{"formula": "Al2O3", "sg": "Pna21", "case": "Gd on Al's site, site 4a at 0.17 0.03 0", "xc": "r2SCAN with HSE06 band edges", "remark": "4f levels left out", "transition level above valence band (+1/0) [eV]": 1.52, "transition level below conduction band (+1/0) [eV]": 5.48}
{"formula": "4H-SiC", "case": "Sc–O defect pair (Sc_Si–O_i)", "xc": "r2SCAN", "binding energy (positive if they attract) (Sc_Si(0) + O_i(+1) → Sc_Si–O_i(+1)) [eV]": 1.46, "binding energy (positive if they attract) (Sc_Si(0) + O_i(0) → Sc_Si–O_i(0)) [eV]": 1.49, "binding energy (positive if they attract) (Sc_Si(-1) + O_i(0) → Sc_Si–O_i(-1)) [eV]": 0.90, "binding energy (positive if they attract) (Sc_Si(-1) + O_i(-2) → Sc_Si–O_i(-3)) [eV]": 0.12}
{"formula": "CaCN2", "sg": "R-3m", "case": "S on N's site", "xc": "r2SCAN with HSE06 band edges", "transition level above valence band (+1/0) [eV]": 2.66, "transition level below conduction band (+1/0) [eV]": 2.16, "transition level above valence band (0/-1) [eV]": 2.86, "transition level below conduction band (0/-1) [eV]": 1.96}
{"formula": "α-quartz SiO2", "sg": "P3221", "case": "Zr on Si's site next to interstitial K", "xc": "PBE0", "binding energy (positive if they attract) (Zr_Si(0) + K_i(+1) → Zr_Si–K_i(+1)) [eV]": 0.21}